Computed values

Q: What does HSE06 give for C30H30O6S2 [C2]?
A: The calculated bandgap energy is 4.45 eV.

Q: What does HSE06 give for CsNa$_{2}$SbCl$_{6}$ [R3]?
A: The calculated bandgap energy is 4.47 eV.

Q: What does r2SCAN+rVV10 give for La4GeAsTe2 [P2/m]?
A: The calculated bandgap energy is 0.00 eV.

Q: What does HSE06 give for the Fr-Rb-Ga compound FrRb$_{2}$Ga$_{9}$ [I-4m2]?
A: The calculated bandgap energy is 0.47 eV.